Calculated properties

low-cristobalite aluminum orthophosphate (C222_1, orthorhombic), (110) surface, 10.2 Å film
functional: PET-OMAD-S (machine-learned potential)
surface energy σ: 0.90 J m⁻²

antifluorite dipotassium polonide, (111) surface, 19.1 Å film
functional: r²SCAN+D4
calculated minimum direct band gap: 2.112 eV

tetragonal Ti2TaGe (P4/mmm, tetragonal), substitutional indium impurity at the germanium site (In_Ge), 1 in 8
functional: r2SCAN meta-GGA
density of electronic states g(E) within roughly 0.4 eV on either side of the Fermi level: 0.812 states/eV per atom

cubic Sc2RuNi (Fm-3m, cubic), neutral nickel on the ruthenium site (Ni_Ru), 32-atom cell
functional: HSE06 hybrid DFT
density of electronic states g(E) within roughly 0.4 eV on either side of the Fermi level: 0.383 states/eV per atom

A15 V3Ir
functional: r2SCAN meta-GGA
density of electronic states g(E) within roughly 0.4 eV on either side of the Fermi level: 0.709 states/eV per atom

monoclinic AgBi2O3F (P2_1/m, monoclinic), (010) surface, 3.5 Å film
functional: HSEsol+SOC
calculated energy band gap: 3.55 eV

orthorhombic Cs2PdH2 (Pnnm, orthorhombic), (001) surface, 16.3 Å film
functional: HSE06 hybrid DFT
calculated energy band gap: 2.29 eV

cubic PdNi5Se8 (F-43m, cubic)
functional: r2SCAN meta-GGA
density of electronic states g(E) within roughly 0.4 eV on either side of the Fermi level: 0.578 states/eV per atom

monoclinic CaV2O6 (calcium metavanadate) (C2/m, monoclinic)
functional: r2SCAN meta-GGA
E_form: -2.84 eV/atom
measured: formation enthalpy -2329.3 kJ/mol (single crystal, 298 K)

rhombohedral Hf4O (R-3, rhombohedral), neutral interstitial hydrogen atom (H_i), 30-atom cell, O-rich
functional: DFT (PBEsol)
E_form: -0.43 eV

monoclinic YScAlIn3Te6 (C2, monoclinic)
functional: mBEEF
mean atomic volume: 31.7 A^3/atom

SrCa2Ir (Cmcm), (001) surface, 4.6 Å film
functional: DFT (PBEsol)
density of electronic states g(E) within roughly 0.2 eV on either side of the Fermi level: 0.568 states/eV per atom